[r²SCAN] Ta₁₁W₅ [Pm, #6]: E_form = 0.0 eV/atom
[B3LYP] ordered Mg₀.₅Zn₀.₅O [P3m1, #156]: E_form = -2.3 eV/atom
[r2SCAN+rVV10] Ni2In-type CaF₂ [P6₃/mmc, #194]: E_form = -4.1 eV/atom [expt.: CaF2 (fluorite, Fm-3m): formation enthalpy -1219.6 kJ/mol (298.15 K)]
[r²SCAN] UZr₅C₆ [C2/m, #12]: E_form = -0.9 eV/atom
[r²SCAN] Nb3AlC2 [P63/mmc]: E_form = -0.6 eV/atom
[r2SCAN+rVV10] TiSe₅ [Cmcm, #63]: E_form = -0.6 eV/atom
[r2SCAN+rVV10] Na₂GeS₃ [P1̄, #2]: E_form = -1.0 eV/atom
[HSE] CdTe [P63mc]: E_form = -0.6 eV/atom [expt.: CdTe (F-43m): formation enthalpy -92.5 kJ/mol (single crystal, 298 K)]